DFT results

* sphalerite zinc selenide, under 2 GPa: HSE06@PBE calculated bandgap energy 2.53 eV; vs experimental value: ZnSe (zincblende, F-43m) at ambient pressure: band gap 2.7 eV (298 K)